First-principles data

Within SCAN, Pd2AuTl (P42/mmc) (remark: doubtful: it includes the strain energy of another functional's geometry) is found to have an energy per atom referenced to the Fm-3m atomic arrangement of 30.64 meV/atom.
Within LDA, Cs2AgBiCl6 (P4/mmm) (ordered P4/mmm structure with 67% unlike-atom pairs) (remark: doubtful: it includes the strain energy of another functional's geometry) is found to have an energy per atom referenced to the Fm-3m atomic arrangement of 40.27 meV/atom.
Cs2KTbCl6 (P4/mmm) (ordered P4/mmm structure with 67% unlike-atom pairs) was studied in PET-OMat-S (machine-learned potential), where its energy per atom referenced to the Fm-3m atomic arrangement equals 50.24 meV/atom.
Within HSE, Ba2InBiO6 (P4/mmm) (ordered P4/mmm structure with 33% unlike-atom pairs) (remark: doubtful: it includes the strain energy of another functional's geometry) is found to have an energy per atom referenced to the Fm-3m atomic arrangement of 28.90 meV/atom.
Ta2CrFe (P42/mmc) was studied in revTPSS (remark: doubtful: it includes the strain energy of another functional's geometry), where its energy per atom referenced to the Fm-3m atomic arrangement equals 17.22 meV/atom.
ordered Pt3Al0.5In0.5 (P4/mmm) (ordered P4/mmm structure with 33% unlike-atom pairs) was studied in optB88-vdW (remark: doubtful: it includes the strain energy of another functional's geometry), where its energy per atom referenced to the Fm-3m atomic arrangement equals -26.81 meV/atom.
Within HSE, RbK2P (Pm-3m) (remark: doubtful: it includes the strain energy of another functional's geometry) is found to have an energy per atom referenced to the Fm-3m atomic arrangement of 221.4 meV/atom.
Cs2LuInI6 (P4/mmm) (P4/mmm order with 33% unlike pairs) was studied in WC (remark: doubtful: it includes the strain energy of another functional's geometry), where its energy per atom referenced to the Fm-3m atomic arrangement equals 75.09 meV/atom.
Ir2HgGa (P4/mmm) was studied in GGA-PBEsol (remark: doubtful: two programs disagree under PBEsol), where its energy per atom referenced to the Fm-3m atomic arrangement equals -142.3 meV/atom.
NbRu2Al (Pm-3m) was studied in LDA (remark: doubtful: it includes the strain energy of another functional's geometry), where its energy per atom referenced to the Fm-3m atomic arrangement equals 59.77 meV/atom.
Sr2AlNbO6 (P4/mmm) (P4/mmm order with 33% unlike pairs) was studied in HSE, where its energy per atom referenced to the Fm-3m atomic arrangement equals 55.98 meV/atom.
Within HISS, Ba2YAuO6 (P4/mmm) (ordered P4/mmm structure with 67% unlike-atom pairs) (remark: doubtful: it includes the strain energy of another functional's geometry) is found to have an energy per atom referenced to the Fm-3m atomic arrangement of 135.0 meV/atom.